Calculated properties

An N vacancy (charge 0; spin moment 1 μB; 5.1 Å into the amorphous Si3N4 from the interface at the Ga face (0001) of GaN; nearest its centre are Si at 1.4 Å, Si at 2.0 Å and N at 2.6 Å) in a stack of Si3N4 on the polar faces of GaN was studied in PBEsol on HSE06 geometries (remark: atoms' shifts narrowly missed their lab check; one small model of the interface; includes a wider rearrangement of the stack; atoms move off their sites), where its initial-state N 1s binding energy shift due to the defect, for a single atom 3.2 Å from the defect centre equals -0.41 eV, its initial-state N 1s binding energy shift due to the defect, for a single atom 3.3 Å from the defect centre equals -0.30 eV, its initial-state Si 2p binding energy shift due to the defect, for a single atom 3.3 Å from the defect centre equals -0.46 eV and its initial-state Si 2p binding energy shift due to the defect, for a single atom 3.4 Å from the defect centre equals 0.16 eV.
An O vacancy (charge 0; 3.0 Å into the amorphous SiO2 from the interface at the Si face (0001) of 4H-SiC; nearest its centre are Si at 1.4 Å, Si at 1.5 Å and O at 1.9 Å) in a stack of nitrided SiO2 on the polar faces of 4H-SiC was studied in PBEsol on HSE06 geometries (remark: atoms' shifts narrowly missed their lab check; one small model of the interface), where its initial-state N 1s binding energy shift due to the defect, for a single atom 2.6 Å from the defect centre equals -0.03 eV, its mean initial-state N 1s core-level shift (CLS) in binding energy due to the defect for 2 atoms at 2.7 Å from its centre equals -0.15 eV, its initial-state Si 2p core-level shift (CLS) in binding energy due to the defect for a single atom at 2.7 Å from its centre (lower in value of 2 inequivalent sites there) equals -0.08 eV, its initial-state Si 2p core-level shift (CLS) in binding energy due to the defect for a single atom at 2.7 Å from its centre (higher in value of 2 inequivalent sites there) equals -0.01 eV, its initial-state O 1s binding energy shift due to the defect, for a single atom 2.7 Å from the defect centre equals 0.14 eV and its initial-state Si 2p binding energy shift due to the defect, for a single atom 2.9 Å from the defect centre equals -0.10 eV.
Within PBEsol on HSE06 geometries, an N dangling bond (backed by two Si) (charge 0; spin moment 1 μB; 5.1 Å into the amorphous Si3N4 from the interface; nearest its centre are N at 0.0 Å, Si at 1.7 Å and Si at 1.7 Å) in a stack of SiO2/Si3N4 (model 2) (remark: atoms' shifts narrowly missed their lab check; one small model of the interface) is found to have an initial-state N 1s binding energy shift due to the defect, for a single atom 0.0 Å from the defect centre of 0.22 eV, an initial-state Si 2p core-level shift (CLS) in binding energy due to the defect for a single atom at 1.7 Å from its centre (lower in value of 2 inequivalent sites there) of -0.19 eV, an initial-state Si 2p core-level shift (CLS) in binding energy due to the defect for a single atom at 1.7 Å from its centre (higher in value of 2 inequivalent sites there) of -0.02 eV, an initial-state N 1s binding energy shift due to the defect, for a single atom 2.5 Å from the defect centre of 0.43 eV, an initial-state N 1s core-level shift (CLS) in binding energy due to the defect for a single atom at 2.7 Å from its centre (lower in value of 2 inequivalent sites there) of -0.44 eV and an initial-state N 1s core-level shift (CLS) in binding energy due to the defect for a single atom at 2.7 Å from its centre (higher in value of 2 inequivalent sites there) of 0.24 eV.
N on O's site (2.1 Å into the amorphous HfO2 from the electrode's outer plane; nearest its centre are N at 0.0 Å, Ti at 1.7 Å and Hf at 2.1 Å) in a stack of TiN(001)/a-HfO2/TiN(001) MIM structure with 5.2 added oxygen atoms per nm² was studied in PBEsol on r2SCAN geometries (remark: atoms' shifts narrowly missed their lab check; one small model of the interface; the stack has a lower, rebuilt form), where its initial-state N 1s binding energy shift due to the defect, for a single atom 3.2 Å from the defect centre equals -0.06 eV, its initial-state Hf 4f binding energy shift due to the defect, for a single atom 3.3 Å from the defect centre equals -0.24 eV and its mean initial-state O 1s core-level shift (CLS) in binding energy due to the defect for 2 atoms at 3.4 Å from its centre equals -0.10 eV.
Within PBEsol on HSE06 geometries, an N vacancy (charge +1; 3.4 Å into the amorphous Si3N4 from the interface at the metal face (0001) of Al0.25Ga0.75N; nearest its centre are Si at 1.6 Å, Si at 1.6 Å and Si at 2.6 Å) in a stack of Si3N4/Al0.25Ga0.75N stack with interfaces on the polar Al0.25Ga0.75N faces (remark: atoms' shifts narrowly missed their lab check; one small model of the interface) is found to have a defect-induced N 1s BE shift without final-state effects (one atom 2.7 Å from the defect center, maximum signed value of the 3 site types there) of 0.67 eV, an initial-state N 1s binding energy shift due to the defect, for a single atom 2.8 Å from the defect centre of 0.51 eV, an initial-state N 1s core-level shift (CLS) in binding energy due to the defect for a single atom at 2.9 Å from its centre (lower in value of 2 inequivalent sites there) of 0.19 eV, an initial-state N 1s core-level shift (CLS) in binding energy due to the defect for a single atom at 2.9 Å from its centre (higher in value of 2 inequivalent sites there) of 0.39 eV, an initial-state N 1s binding energy shift due to the defect, for a single atom 3.0 Å from the defect centre of 0.15 eV and an initial-state N 1s binding energy shift due to the defect, for a single atom 3.3 Å from the defect centre of 0.48 eV.
Interstitial H (charge +1; 2.3 Å into the GaN from the interface at the N face (000-1) of GaN; nearest its centre are H at 0.0 Å, N at 1.0 Å and Ga at 2.0 Å) in a stack of Al2O3 film on the GaN(0001) substrate was studied in PBEsol on HSE06 geometries (remark: atoms' shifts narrowly missed their lab check; one small model of the interface; the glass has partly ordered), where its initial-state N 1s binding energy shift due to the defect, for a single atom 3.4 Å from the defect centre equals 0.32 eV, its mean initial-state N 1s core-level shift (CLS) in binding energy due to the defect for 5 atoms at 3.5 Å from its centre equals 0.36 eV, its initial-state Ga 2p core-level shift (CLS) in binding energy due to the defect for a single atom at 3.7 Å from its centre (lower in value of 2 inequivalent sites there) equals 0.17 eV and its initial-state Ga 2p core-level shift (CLS) in binding energy due to the defect for a single atom at 3.7 Å from its centre (higher in value of 2 inequivalent sites there) equals 0.26 eV.
An O vacancy (2.0 Å into the monoclinic ZrO2(010) from the electrode's outer plane; nearest its centre are O at 1.1 Å, Ti at 2.0 Å and O at 2.1 Å) in a stack of MIM structure with a monoclinic ZrO2(010) dielectric, TiN(001) electrodes and 5.5 × 10¹⁴ cm⁻² of excess O was studied in PBEsol on r2SCAN geometries (remark: atoms' shifts narrowly missed their lab check; one small model of the interface; includes a wider rearrangement of the stack; atoms move off their sites; the defect has rebonded away from its first site), where its initial-state N 1s binding energy shift due to the defect, for a single atom 3.2 Å from the defect centre equals -0.16 eV, its initial-state Zr 3d binding energy shift due to the defect, for a single atom 3.3 Å from the defect centre equals 0.64 eV, its initial-state O 1s binding energy shift due to the defect, for a single atom 3.3 Å from the defect centre equals 0.13 eV, its initial-state O 1s core-level shift (CLS) in binding energy due to the defect for a single atom at 3.5 Å from its centre (lower in value of 2 inequivalent sites there) equals 0.03 eV and its initial-state O 1s core-level shift (CLS) in binding energy due to the defect for a single atom at 3.5 Å from its centre (higher in value of 2 inequivalent sites there) equals 0.14 eV.
Within PBEsol on HSE06 geometries, an N dangling bond (backed by two Si) (charge +1; 0.7 Å into the Si from the interface; nearest its centre are N at 0.0 Å, Si at 1.7 Å and Si at 1.8 Å) in a stack of Si(001) with an overlayer of Si3N4 (remark: atoms' shifts narrowly missed their lab check; one small model of the interface) is found to have an initial-state N 1s binding energy shift due to the defect, for a single atom 3.8 Å from the defect centre of 0.09 eV, an initial-state N 1s binding energy shift due to the defect, for a single atom 3.9 Å from the defect centre of 0.29 eV and an initial-state Si 2p binding energy shift due to the defect, for a single atom 4.0 Å from the defect centre of 0.25 eV.